Calculated properties

| crystal | symmetry | functional | net magnetic moment [μB/atom] |
|---|---|---|---|
| Bi1 Li1 Te2 | R3̄m, No. 166 | HSE06 | 0.0 |